DFT results

r²SCAN+rVV10 gives Ge replacing B (site 1 of 2) in B4 Ga1 P5 (space group Imm2) (1 out of 12) a substitutional energy of 2.1 eV.
GAM predicts that Pb replacing Bi in Ba5 Bi1 Sn2 (space group Fmmm) (1 out of 4) (remark: doubtful: it includes the strain energy of another functional's geometry) has a substitutional energy of 1.0 eV.
BEEF-vdW predicts that Pd replacing Cu in Cu1 Ga1 Pt2 Sr1 (space group I-4m2) (1 out of 5) (remark: doubtful: it includes the strain energy of another functional's geometry) has a substitutional energy of 0.0 eV.
optB86b-vdW gives Ir replacing Ga in Ga2 Te5 (space group I4/m) (1 out of 8) (remark: doubtful: it includes the strain energy of another functional's geometry) a substitutional energy of 1.9 eV.
MACE-MPA-0 (machine-learned potential) gives S replacing O (site 1 of 4) in B4 O7 Pb1 (space group Pmn21) (1 out of 28) a substitutional energy of 4.8 eV.
MS0 predicts that Ru replacing Sn in stannite-type Cu2ZnSnS4 (1 out of 4) (remark: doubtful: it includes the strain energy of another functional's geometry) has a substitutional energy of 1.2 eV.
r²SCAN+D3(BJ)-ATM predicts that S replacing O in antiperovskite Sr3GeO (space group Pnma) (1 out of 8) has a substitutional energy of 2.3 eV.
DFT (LDA) predicts that Ge replacing Se (6-fold site) in Sb2 Se2 Te1 (space group R3m) (1 out of 14) (remark: doubtful: it includes the strain energy of another functional's geometry) has a substitutional energy of 1.7 eV.
optB88-vdW gives Sb substituting for Pb (site 2 of 3) in Pb4SeTe3 (space group Pmmm) (1 in 16) (remark: doubtful) a substitutional energy of 1.3 eV.
DFT (LDA) predicts that Cl replacing Te (site 4 of 4) in trigonal Ge4Sb2Te7 (1 out of 28) (remark: doubtful) has a substitutional energy of -0.4 eV.
DFT (PBEsol) predicts that Er substituting for V (12-fold site) in V3B2 (space group P4/mbm) (1 in 18) has a substitutional energy of 4.2 eV.
DFT (PBEsol) predicts that Zr substituting for Ta in Ba3Ta2O8 (space group R-3m) (1 in 4) has a substitutional energy of 2.5 eV.